Computed values

1. InAlS2 (Pnma): r²SCAN+rVV10 heat of formation -0.93 eV atom⁻¹